Simulation summary

compound	space group	system	functional	remark	result
a-HfO2 slab with 6.7 surface OH per nm²	-	pyrrole adsorbed, surface cell area 1.19 nm²	optB88-vdW//r2SCAN+rVV10	not checked against measurements; one patch of a glass that a learned potential made	E_ads of the molecule (negative = bound) -0.89 eV
interstitial H in non-crystalline In-Zn oxide of metal ratio In:Zn = 2:1	-	charge -1, hydroxyl O bonded to In at 2.21 and 2.27 Å, next O at 2.15 Å from H	r2SCAN meta-GGA	a learned potential made the glass; this method's wavenumbers just missed their lab check	ν_O-H (harmonic) 3631 cm⁻¹; O-H bond length 0.970 angstrom; Bader net charge on hydrogen 0.57 e
B3 AlSb	-	Si_Sb center	DD-RSH-CAM + a hydrogenic model with r2SCAN's band mass	spin-orbit coupling matters here, and is left out; this method missed its lab check	(0/-) defect level above the top of the valence band 0.06 eV; (0/-) defect level below the bottom of the conduction band 1.74 eV
AlH(N(CH3)2)2 adsorbed on Al/Co-terminated CoAl(110)	-	-	rev-vdW-DF2	this method missed its lab check; some starts fell apart, so it may be short-lived	adsorption energy E_ads (negative = bound) -3.30 eV; formation energy (reference phases: Al(s), CH4(g), NH3(g), H2(g)) 0.35 eV
gas-phase reaction WCl5 + Si(OOH)(OSiH3)3 → W(OOSi(OSiH3)3)Cl4 + HCl	-	second reactant: a molecular model of a hydroperoxide; surface modeled: silica	PW6B95-D3(BJ)//ωB97X-D3(BJ)	not checked against measurements; strong spin-orbit coupling is left out	enthalpy of activation at 298 K (doublet pathway, from separated reactants) 3.3 kJ/mol
Ni(CO)3* → Ni(CO)2* + CO* over Ni-terminated δ-Ni2Si (100) (b < a < c)	-	-	RPBE//rev-vdW-DF2	-	barrier height from the adsorbed reactant to the transition state 0.28 eV
C at a subsurface interstitial site of the Co/Si-terminated CoSi(100) surface	-	1.3 carbon atoms per nm², in the most stable of the sites lying 2.15 to 4.3 Å under the surface	BEEF-vdW on rescaled rev-vdW-DF2 geometries	the same calculation in rev-vdW-DF2 missed its lab check on pure metals; the clean slab may be magnetic	C absorption energy relative to CH4(g) − 2 H2(g) (negative if exothermic) 4.87 eV
Cu(110) surface carrying 5.6 adsorbed nitrogen atoms per nm², with no termination before adsorption	-	0.72 nm² supercell	rev-vdW-DF2//r2SCAN+rVV10	a rebuilt layer, which a real surface needn't reach; r2SCAN+rVV10 missed its lab check on level shifts	work function Φ 5.33 eV; work-function difference, modified minus unmodified surface 0.60 eV
zincblende Ga0.75Sc0.25N doped with O on 6.25% of anion sites and compensated by vacancies on 2.08% of cation sites	-	unstressed, disorder represented by a single Ga35Sc12N45O3 quasirandom cell	DFT (PBEsol)	not checked against measurements	lattice parameter a 4.586 angstrom
a-InGaZnO4 (low density, 5.53 g/cc)	-	O atom (bonded to 1 In, 2 Ga and 1 Zn at 1.84 to 2.41 Å), pristine, quenched model 1	r2SCAN meta-GGA	such values missed their lab check; a learned potential made the glass	¹⁷O quadrupole coupling constant (C_Q) -3.48 MHz; quadrupolar asymmetry parameter ηQ 0.54
amorphous InGaZnO_x (In/Ga/Zn molar ratio 1/2/1)	-	Ga atom (bonded to 4 O at 1.82 to 1.95 Å), pristine, quenched model 3	HSE06 on r2SCAN geometries	such values missed their lab check; a learned potential made the glass	C_Q(⁷¹Ga) 22.5 MHz
CH3CH2CH2 adsorbed on C49 TiSi2(021) with Si termination (a < c < b setting)	-	-	rev-vdW-DF2	-	smallest bond length between C of the adsorbate and Si of the surface 1.92 angstrom; smallest bond length between H of the adsorbate and Ti of the surface 2.11 angstrom; r(C–C) within the adsorbate 1.53 angstrom
RuAl (CsCl prototype), Σ5 (310)[001] symmetric tilt GB, Si on Ru site	-	solute concentration at the boundary of 1 atom/0.84 nm²	RPBE	not checked against measurements	Rice-Wang strengthening energy per solute atom (positive = strengthening, negative = embrittling), solute in its most stable site on either fracture surface -1.24 eV
a-Al2O3 slab with 7.2 surface OH per nm²	-	reaction O-H* + Hf(NMe2)4 → O-Hf(NMe2)3* + HNMe2 (Hf(NMe2)4 = tetrakis(dimethylamido)hafnium) at a full inhibitor layer of acetic acid (bound by AcOH + OH* → C2H3O2* + H2O; 5.4 per nm²), surface cell area 1.11 nm²	ωB97M-V//r2SCAN+rVV10	not checked against measurements; a surface atom is drawn up, over an unknown barrier; one patch of a glass that a learned potential made; the reference layer relaxed to a lower form; the slab has a lower form	reaction energy with the products still adsorbed, referenced to the separated reactants 0.14 eV; reaction energy from the separated reactants to the separated products 0.59 eV
clean TiN(100) surface	-	(2,4-dimethylpentadienyl)(ethylcyclopentadienyl)ruthenium adsorbed, surface cell area 1.16 nm²	r2SCAN+rVV10	not checked against measurements	E_ads of the molecule (negative = bound) -1.18 eV
methylated amorphous SiO2 with 2.8 × 10¹⁴ Si-CH3/cm² and 1.4 × 10¹⁴ OH/cm² (SiOCH model)	-	reaction O-H* + HfCl4 → O-HfCl3* + HCl at a full inhibitor layer of butylphosphonic acid (bound by BuPO3H2 + OH* → PC4H10O3* + H2O; 0.7 per nm²), 10 Pa gas pressure, 1.45 nm² cell	transition-state theory on r2SCAN+rVV10	not checked against measurements; one patch of a glass that a learned potential made; the slab may have a lower form; with estimated vibrations	log10(net TOF / s⁻¹) at 150 °C, without competing reactions -9.1; log10(net TOF / s⁻¹) at 250 °C, without competing reactions -4.9; log10(net TOF / s⁻¹) at 350 °C, without competing reactions -2.2
amorphous In-Ga-Zn oxide (In:Ga:Zn = 2:1:1)	-	In atom (bonded to 6 O at 2.09 to 2.27 Å), defect-free, quenched sample 7	LAK on r2SCAN geometries	such values missed their lab check, which had only other elements; a learned potential made the glass	C_Q(¹¹⁵In) -111 MHz
aqueous [La(HO2)2(H2O)5]⁺ ion	-	distorted tricapped trigonal prismatic, singlet, ligand bound by 2 O and 2 OH, protonated at coordinated O ×2; ligand, in any protonation state: peroxide	B3LYP-D4/C-PCM with no outer waters	-	min. La–O bond length (ligand O) 2.426 angstrom; longest bond length from La to the ligand's O 2.467 Å; shortest bond length from La to the ligand's OH 2.630 Å; longest bond length from La to the ligand's OH 2.684 Å; shortest La–OH2 bond length 2.660 angstrom; longest La–water bond distance 2.760 angstrom
a-Ta2O5 slab with 4.7 surface OH per nm²	-	bis(ethylcyclopentadienyl)ruthenium adsorbed on a full inhibitor layer of acetic acid (bound by AcOH + OH* → C2H3O2* + H2O; 3.9 per nm²), surface cell area 1.27 nm²	rev-vdW-DF2//r2SCAN+rVV10	not checked against measurements; one patch of a glass that a learned potential made; the slab has a lower form	E_ads of the molecule (negative = bound) -0.71 eV
reaction Ir(C2H4)2Cp(g) + 37/2 O3(g) → Ir(s) + C2H4(g) + 7 CO2(g) + 37/2 O2(g) + 9/2 H2O(g)	-	-	optB88-vdW//rev-vdW-DF2	this method missed its lab check, putting depositions too far uphill	electronic energy change of the reaction, ΔE -64.69 eV; ΔG at 200 °C with each gas at 1 bar -72.33 eV; ΔG at 300 °C with each gas at 1 bar -73.99 eV; ΔG at 400 °C with each gas at 1 bar -75.61 eV
GaF3(01-12) at its fivefold site	-	ligand transfer F* + AlCl(CH3)2 → CH3* + AlFCl(CH3), which hands CH3 to a top Ga atom (originally bonded to 5 F), 2.01 nm² cell	ωB97M-V//r2SCAN+rVV10	not checked against measurements	ΔE_ads before reaction (negative if bound) -2.27 eV; reaction energy from the separated reactants to the separated products -0.42 eV; reaction energy to the adsorbed products, referenced to the separated reactants, excluding desorption -2.74 eV; energy of the desorbed gaseous product relative to its adsorbed state 2.31 eV
HfO2:Zr (space group P42/nmc, 25 at.% Zr on a cation basis, dopants successively filling neighboring cation planes ⊥ the polar phase's a axis)	-	Hf24Zr8O64 periodic cell, no epitaxial constraint, relaxed lattice	r2SCAN+rVV10	-	mean Bader net atomic charge on zirconium 2.70 e; mean Bader net atomic charge on hafnium 2.74 e; mean Bader net atomic charge on oxygen -1.36 e
zincite (ZnO)	-	V_Zn center, charge 0, spin 1, about Cs symmetry, nucleus: Zn with 4 O at 1.94 to 2.00 Å, 2.0 Å from the atom with the most spin, mean of 2 alike, the higher in isotropic coupling's size of 2 such	r2SCAN on HSE06 geometries	-	CQ(⁶⁷Zn) 12.9 MHz; local spin population from Voronoi analysis 0.012 electrons
surface reaction MoBr4(ads) + SiCl3(ads) → MoBr3(ads) + SiBrCl3(ads) on Si-terminated tetragonal MoSi2(112)	-	-	rev-vdW-DF2	this method puts whole depositions too far uphill	reaction energy with each species adsorbed separately -0.51 eV
amorphous Al2O3 between TiN(001) electrodes with 5.2 more O per nm²	-	Al atom (bonded to 4 O at 1.76 to 1.87 Å; bonded to the added O; 3.2 Å into the amorphous Al2O3 from the electrode's outer plane) at interstitial O (2.1 Å into the amorphous Al2O3 from the electrode's outer plane) in a stack	PBEsol ΔSCF on r2SCAN geometries	atoms' shifts narrowly missed their lab check; one small model of the interface; the stack has a lower, rebuilt form; includes a wider rearrangement of the stack; atoms move off their sites; the shift's zero is unsure by a few tenths of an eV; the frozen core made Al's shifts 12% off in test molecules	Al 2p CLS vs. the mean BE 3–5.5 Å from the metal in defect-free a-Al2O3 0.20 eV; frozen-orbital (initial-state) contribution to the Al 2p BE shift relative to the mean line of defect-free amorphous Al2O3 at 3–5.5 Å from the metal 0.41 eV; final-state component of the Al 2p CLS vs. the mean line in defect-free a-Al2O3 at 3–5.5 Å from the metal -0.21 eV
gas-phase dissociative ionization e⁻ + Te(NHMe)2 → Te(NHMe) + NHMe⁺ (rearranged) + 2 e⁻	-	-	B2GP-PLYP-D3(BJ)//ωB97X-D3(BJ)	not checked against measurements	0 K thermochemical threshold energy 7.96 eV
the aqueous reaction H3PO4 + Sn(OH)3(NHSn(OH)3) → Sn(OH)3(OP(O)(OH)2) + Sn(OH)3(NH2)	-	undissociated molecules at 1 mol/L in pure water, no explicit solvent	ωB97M-V/SMD//B3LYP-D4	checked against only a few measurements	change in Gibbs energy on reaction at 25 °C -22.6 kJ/mol; electronic reaction energy -21.4 kJ/mol
GeS2 (amorphous)	-	one Ar atom	PBE0-D3(BJ) on r2SCAN+rVV10 geometries	not checked against measurements; a learned potential made the glass	dissolution energy at the most favourable site (referenced to the free gas, negative for binding, 5-cell median) -0.18 eV
rearranged form of bare β-Ga2O3(010), after replacing 2.9 O per nm² by S	-	1.37 nm² supercell	r2SCAN+rVV10	-	number of cleaved back bonds in the supercell 0.0
ordered Hf0.5Zr0.5O2	P21, No. 4	Sb_Zr center, chemically ordered alloy	r2SCAN meta-GGA	-	antimony Bader net charge at a total defect charge of +1 3.04 e; antimony Bader net charge at a total defect charge of -1 2.07 e
rutile-type TiO2 with 1 substitutional Al on the Ti sublattice and 1 interstitial Li per 16-formula-unit cell	-	most stable of the configurations tested, unstressed, monoclinic Cm	DFT (PBEsol)	not checked against measurements; the rutile cell can't hold a distortion that may lower it	min. optical phonon freq. at Γ (49 atoms/cell, no NAC) 76 cm⁻¹; frequency of the highest zone-center optical mode (49 atoms per cell, no LO/TO splitting) 818 cm⁻¹
loss of H⁺ from H2CO3 to give HCO3⁻ in water	-	ligand, in any protonation state: carbonate	PBE0-D3(BJ)/SMD//B3LYP-D4 with 12 explicit outer waters	the method's mean absolute error on like measurements is 1.6 log units	acid ionization constant (pK_a) at 25 °C 3.0